Simulation summary

Q: What does PBEsol on HSE06 geometries give for a cobalt dopant on a gallium site in IGZO (P2/m) (Ga and Zn ordered in rows, charge 0, spin 2, about Cs symmetry, nucleus: Zn with 4 O at 1.98 to 2.01 Å, 3.34 Å from the atom with the most spin, mean of 2 alike)?
A: The ⁶⁷Zn electric quadrupole coupling e²qQ/h is -6.30 MHz and the integrated spin magnetization in the atom's Voronoi volume is 0.014 electrons.

Task: estimate the PBEsol on HSE06 geometries result for In on Si's site next to Zn on Si's site in diamond cubic Si (Fd-3m) (charge 0, spin 1/2, about Cs symmetry, nucleus: Zn with 3 Si at 2.32 to 2.38 Å and 1 In at 2.89 Å, part of the defect, 2.38 Å from the atom with the most spin) (remark: the cell is far too small for this state).
Answer: ⁶⁷Zn electric quadrupole coupling e²qQ/h 56.4 MHz and integrated spin magnetization in the atom's Voronoi volume 0.056 electrons

Task: estimate the PBEsol on HSE06 geometries result for a complex of a gallium dopant on a zinc site and a zinc vacancy in wurtzite zinc oxide (P6_3mc) (charge 0, spin 1/2, about C1 symmetry, nucleus: Zn with 4 O at 1.93 to 2.00 Å, 2.0 Å from the atom with the most spin).
Answer: ⁶⁷Zn electric quadrupole coupling e²qQ/h 12.1 MHz and integrated spin magnetization in the atom's Voronoi volume 0.013 electrons

Q: What does DD-PBE0 on HSE06 geometries give for a zinc dopant on a silicon site in β-silicon nitride (P6_3/m) (charge 0, spin 1, about Cs symmetry, nucleus: Zn with 4 N at 1.89 to 1.99 Å, part of the defect, 1.95 Å from the atom with the most spin) (remark: the sign means little, as η is near 1)?
A: The ⁶⁷Zn electric quadrupole coupling e²qQ/h is 19.2 MHz.

Task: estimate the DD-PBE0 on HSE06 geometries result for a zinc dopant on an indium site in bixbyite indium oxide (Ia-3) (charge +1, spin 1, on the In site with 6 O at a mean 2.19 Å, about C2 symmetry, nucleus: Zn with 4 O at 1.97 to 2.11 Å, part of the defect, 2.6 Å from the atom with the most spin) (remark: a lower, rearranged state exists).
Answer: ⁶⁷Zn electric quadrupole coupling e²qQ/h -9.35 MHz and integrated spin magnetization in the atom's Voronoi volume 0.006 electrons